Calculated properties

gas-phase reaction Ti(OH) → Ti + OH / PBE0-D3(BJ) (remark: a ground state's spin is unsure) / d(Ti-O) to the leaving ligand in the reactant 1.833 Å / total Wiberg-Mayer bond index to the leaving ligand 0.96 / relaxed stretching force constant of the bond being broken 319 N/m / Bader fragment charge of the leaving ligand before dissociation -0.70 e / non-ZPE-corrected dissociation energy to fragments in their unrelaxed geometries 464 kJ mol⁻¹
amorphous In-Ga oxide (In:Ga = 2:1), In atom (bonded to 6 O; 2.71 Å from the defect) at interstitial H (charge +1; as a hydroxyl; nearest metals In at 2.4 Å, In at 2.6 Å, In at 2.7 Å, In at 2.7 Å and Ga at 2.9 Å) / r2SCAN (remark: not checked against measurements; a learned potential made the glass; without the cell's charged background, about 0.2 eV higher per unit of positive charge; with the core hole its sign may differ) / initial-state In 1s core-level binding energy shift relative to the In average in the defect-free film 0.12 eV / initial-state In 1s core-level binding energy shift relative to the same atom in the defect-free structure 0.35 eV
bare Co(0001), MoO2Cl2 adsorbed on a full inhibitor layer of ethanol (bound by EtOH → C2H5O* + ½ H2; 5.4 per nm²), 1.47 nm² cell / transition-state theory on optB88-vdW//r²SCAN+rVV10 (remark: not checked against measurements; it binds more strongly between the inhibitors; rates may be too high at low temperature; the adsorbed precursor is ionized, so this holds only at about one per cell; with estimated vibrations) / activation energy of non-dissociative desorption at 400 °C (Arrhenius) 0.72 eV / log10 k_des (k_des in s⁻¹) for desorption of the intact molecule at 250 °C 9.5 / log10 k_des (k_des in s⁻¹) for desorption of the intact molecule at 400 °C 11.0 / log10 k_des (k_des in s⁻¹) for desorption of the intact molecule at 550 °C 12.0
hafnium [P6₃/mmc, no. 194], cobalt hopping between interstitial positions / r2SCAN (remark: not checked against measurements; a lower path may be missing) / formation energy of the highest transition state for Co migration, referenced to bulk Co 1.62 eV
S-site Re in free-standing 2H-MoS₂ single layer / r²SCAN+rVV10+SOC (remark: such values missed their lab check) / trap level E_t − E_v (+/0) 0.01 eV / trap depth E_c − E_t (+/0) 1.72 eV / (+1/0) transition level referenced to vacuum -6.12 eV / trap level E_t − E_v (0/-) 1.90 eV / trap depth E_c − E_t (0/-) -0.17 eV / (0/-1) transition level referenced to vacuum -4.23 eV
the aqueous cleavage of the Si-O bond of SiF3-OAs(OH)2 (a cluster model of arsenic-doped oxide) by water, 3 further explicit waters, in pure water, associative path / ωB97M-V/SMD//B3LYP-D4 (remark: this method missed its lab check; the change with temperature is unreliable) / Δ‡G at 80 °C (greatest increase from the reactants or any preceding local minimum) 35.6 kJ mol⁻¹ / log10 of the reaction rate per bond in 1/s from the Eyring equation for pure water at 80 °C 7.6 / Δ‡G at 160 °C (greatest increase from the reactants or any preceding local minimum) 49.5 kJ mol⁻¹ / log10 of the reaction rate per bond in 1/s from the Eyring equation for pure water at 160 °C 7.0
protonolysis reaction RuOF₄(g) + HCl(g) → RuOClF₃(g) + HF(g) / ωB97M-V//ωB97X-D3(BJ) (remark: this method missed its lab check on transition metals' reaction enthalpies) / molar reaction enthalpy Δ_rH at T = 298 K -35.2 kJ mol⁻¹ / reaction free energy ΔG at 100 °C and 1 bar -38.5 kJ mol⁻¹ / reaction free energy ΔG at 200 °C and 1 bar -39.4 kJ mol⁻¹ / reaction free energy ΔG at 300 °C and 1 bar -40.3 kJ mol⁻¹ / reaction free energy ΔG at 400 °C and 1 bar -41.3 kJ mol⁻¹
gas-phase dissociative electron attachment e⁻ + Sb(vinyl)Cl2 → Sb(vinyl)Cl⁻ + Cl / r²SCAN-D4//ωB97X-D3(BJ) (remark: not checked against measurements) / thermochemical onset at 0 K 1.77 eV
the gas-phase ion-pair formation e⁻ + RuCl(NH2) → Ru(NH2)⁺ + Cl⁻ + e⁻ / r²SCAN-D4//ωB97X-D3(BJ) (remark: not checked against measurements) / thermochemical onset at 0 K 7.94 eV
C-type yttrium(III) oxide, nitrogen at the oxygen position (NO), charge +3, spin 1, about C1 symmetry, nucleus: O with 1 N at 1.26 Å and 3 Y at 2.38 to 2.65 Å, 1.26 Å from the atom with the most spin / HSE06 (remark: this charge is never the stable one) / ¹⁷O isotropic hyperfine coupling constant -23.8 MHz / uniaxial hyperfine constant b of the oxygen-17 nucleus (A∥ = a + 2b) 24.0 MHz / ¹⁷O quadrupole coupling constant -7.83 MHz / η_EFG 0.03 / site spin magnetisation (Voronoi-cell integration) 0.528 electrons / s-orbital spin population in the atom's PAW sphere 0.008 electrons
single Sc atom on freestanding pristine monolayer 1H-MoSe₂ / r²SCAN+rVV10 (remark: this method missed its lab check) / energy of the transition state for crossing the sheet, with the free atom as zero -0.85 eV / energy change on moving one Sc atom from the bulk to the transition state for crossing the sheet 3.35 eV
an O vacancy near the interface of amorphous HfO2 on amorphous InGa3Zn2O8, 1.0 Å into the amorphous HfO2 from interface 1, total charge +2, reaction: H in the O vacancy + H on a nearby anion → the vacancy + H2 / HSE06 (remark: one path at one site in one model; the H2 is bound to the site; the end is hardly a minimum; not checked against measurements) / back-reaction barrier, E_b,rev 0.03 eV
SiH₂Br on Mo(111) / RPBE//rev-vdW-DF2 (remark: the same calculation in rev-vdW-DF2 missed its lab check; some starts fell apart, so it may be short-lived) / formation energy relative to SiH₄(g), HBr(g) and H₂(g) -2.21 eV
slab model of the monoclinic HfO₂ (110) surface (P21/c, free-standing, 8 cation layers), with 1 × (3 O replaced by 2 N) on each face per 38 Å² cell / r²SCAN+rVV10 (remark: not checked against measurements; the k-mesh can miss a band edge) / ionisation energy I (mean of top and bottom faces) 5.59 eV / depth of the conduction band minimum below the vacuum level, averaged over both faces 1.84 eV / calculated energy band gap (counting any surface states) 3.75 eV
gaseous Mo(CO)2, name: dicarbonylmolybdenum / PBE0-D3(BJ)//ωB97X-D3(BJ) (remark: the singlet is spin-contaminated, so the true gap may differ much; a ground state's spin is unsure) / ΔE_elec(singlet − triplet) 0.16 eV
amorphous InGaZnO₄ surface model (OH coverage = 6.9 nm⁻²), band of the bend of OH bonded to Ga (the higher in wavenumber of 2 such; one mode per cell), 1.2 nm² cell / rev-vdW-DF2 (remark: not checked against measurements; one small patch, and a learned potential made the glass) / out-of-plane IR intensity per cell 13 km/mol